{"compound": "Hf3Au2", "space_group": "I4/mmm", "method": "HSE", "E_form [eV per atom]": -0.38}